DFT results

When GdBiO3 (P21/m, No. 11) is calculated with r²SCAN, the formation enthalpy is -2.5 eV/atom. We ran r²SCAN on Li5Cd2GaGe2O10 (P21) and found that its formation enthalpy is -2.0 eV/atom. We ran r²SCAN on Mg47Zn6RuN36 (P-6) and found that its formation enthalpy is -0.8 eV/atom. We ran r²SCAN on BaWS4 (Pnna, No. 52) and found that its formation enthalpy is -1.3 eV/atom.